Calculated properties

Within r2SCAN+rVV10, the removal of one surface atom as SiCl2(g) on Si(100)-(2×1), with one OH and one H on each dimer, and every OH on the same side of the row, after replacing 3.4 OH per nm² by Cl (1.18 nm² cell) (remark: not checked against measurements; an upper bound) is found to have an E_removal (easiest site found, any ligands from the surface) of 5.72 eV.